DFT results

* Hf4NiGaN2 (space group #187): BEEF-vdW V/N 15.1 Å3/atom